Computed values

Compound & Space group & Method & Result \\
\hline
In5Ga4Sn & Cm & DFT (r2SCAN) & bulk modulus 45 GPa \\
RbKZn$_{2}$Br$_{6}$ & No. 15 & r2SCAN+rVV10 & computed E$_{g}$ 4.20 eV \\
La$_{2}$Pt$_{4}$AgGa$_{3}$ & No. 115 & DFT (r2SCAN) & energy width ΔE of the hyperbolic window 0.00 eV; mean ε2 over 800–2500 nm (interband only, no Drude term) 43 \\
CaLaCuGa & No. 216 & DFT (r2SCAN) & shortest Ca–Cu bond length 3.17 Å; shortest La–Cu bond length 3.17 Å; shortest La–Ga bond length 3.17 Å \\
Na3RuO4 & C2/m & DFT (r2SCAN) & electron band mass 23.00 m_0 \\
juangodoyite Na$_{2}$Cu(CO$_{3}$)$_{2}$ & No. 14 & r2SCAN+U & per-atom electron population of the occupied Cu(3d) states 9.2; occupied Cu 3d band center relative to the valence band maximum -3.63 eV; per-atom electron population of the occupied C(2p) states 1.4; occupied C 2p band center relative to the valence band maximum -6.44 eV; per-atom electron population of the occupied O(2p) states 4.8; occupied O 2p band center relative to the valence band maximum -3.61 eV \\
PdInGa & Pnma & DFT (r2SCAN) & mean Bader basin volume V$_{Bader}$ of Pd 19.6 Å³; mean Bader basin volume V$_{Bader}$ of In 18.5 Å³; mean Bader basin volume V$_{Bader}$ of Ga 15.3 Å³ \\
MgZr3Ru2 & P4/mmm & DFT (r2SCAN) & dip position in the reflection spectrum 400 nm; R$_{min}$ at the reflectivity dip 43 % \\
CaIr$_{2}$Ga$_{5}$ & No. 71 & DFT (r2SCAN) & formation energy -0.53 eV atom⁻¹ \\
K$_{7}$Fe$_{5}$S$_{10}$ & No. 15 & r2SCAN+rVV10 shifted to the HSE06 gap & static index of refraction (electronic only) 2.12; high-frequency dielectric constant 4.50; n(589 nm) 2.30; Δn(λ → ∞) 0.341; double refraction for 589 nm light 0.522; direct optical absorption onset E$_{onset}$ at 1 μm⁻¹ 2.35 eV \\
Rh$_{3}$PdAl$_{4}$ & No. 123 & DFT (r2SCAN) & worst-axis ρ$_{0λ}$ 17.3 ×10⁻¹⁶ Ω m² \\
YMg$_{9}$Pd$_{3}$ & No. 12 & DFT (r2SCAN) & R at λ = 450 nm 52 %; R at λ = 550 nm 68 %; R at λ = 633 nm 73 %; R at λ = 650 nm 74 % \\
(SCl$_{3}$)(AsF$_{6}$) & No. 19 & r2SCAN+rVV10 & mean Bader basin volume V$_{Bader}$ of As 5.0 Å³; mean Bader basin volume V$_{Bader}$ of S 14.0 Å³; mean Bader basin volume V$_{Bader}$ of Cl 27.2 Å³; mean Bader basin volume V$_{Bader}$ of F 15.2 Å³ \\
Sc$_{3}$TaCo$_{4}$ & No. 47 & DFT (r2SCAN) & saturation magnetization 0.22 T; spin polarization P at the Fermi energy 56 % \\
CsYPuBr6 & P-31c & r2SCAN+rVV10 & computed smallest direct gap 0.63 eV; computed E$_{g}$^SOC 0.35 eV \\
Na$_{3}$Cd$_{2}$CoO$_{6}$ & No. 12 & r2SCAN+U & hole effective mass along the b axis 2.5 m_0; hole effective mass at 7° from the a axis 5.0 m_0; effective mass of holes at 7° to the ab-plane normal 10 m_0 \\
Ca$_{2}$AgIn & No. 225 & DFT (r2SCAN) & interband ε$_{2}$ at 3 eV 7.6; interband ε$_{2}$ at 5 eV 4.2 \\
AgPuTiS$_{4}$ & No. 74 & DFT (r2SCAN) & shortest Ti–S bond length 2.44 Å; shortest Ag–S bond length 2.56 Å; shortest Pu–S bond length 2.72 Å \\
Ta$_{2}$Nb$_{5}$W$_{5}$ & No. 12 & DFT (r2SCAN) & optical absorption per unit volume of a small spherical particle in water between 400 and 700 nm 12 μm²/μm³; optical absorption per unit volume of a small spherical particle in water between 700 and 1350 nm 4.6 μm²/μm³ \\
La5Mg & P4/mmm & DFT (r2SCAN) & average volume per atom 36.4 Å3/atom \\
La$_{6}$Au$_{2}$CN & No. 14 & DFT (r2SCAN) & per-atom electron population of the occupied C(2p) states 3.1; band center ε_2p − E$_{F}$ of occupied C states -1.47 eV; per-atom electron population of the occupied N(2p) states 4.0; band center ε_2p − E$_{F}$ of occupied N states -2.81 eV \\
La$_{4}$SnSb$_{2}$Te & No. 119 & hybrid DFT (HSE06) & computed E$_{g}$ 0.00 eV \\
Hf$_{3}$Ni$_{2}$Rh & No. 65 & DFT (r2SCAN) & density ρ 12.8 g/cm^3 \\
Co$_{3}$NiN & No. 221 & DFT (r2SCAN) & R at λ = 450 nm 49 %; R at λ = 550 nm 50 %; R at λ = 633 nm 54 %; R at λ = 650 nm 54 % \\